According to LAK, Pb5HgSe3Te3 (P3m1) has a calculated band gap of 0.71 eV.